With GW (G0W0@r2SCAN), we obtain for Al2ZrO5 in Cmcm (under biaxial strain of -1% in the (001) plane) a calculated smallest direct gap of 7.410 eV.